Rb₂CdSnS₄ (space group I4̄2m) by HSEsol -> calculated least direct gap 3.25 eV, calculated band gap with spin-orbit coupling 3.21 eV, density 4.11 g/cm³, energy above competing phases 16 meV/atom
BiSb₃Se₆ (space group P2₁/m) by DFT-HSE06 -> calculated least direct gap 1.45 eV, calculated band gap with spin-orbit coupling 1.13 eV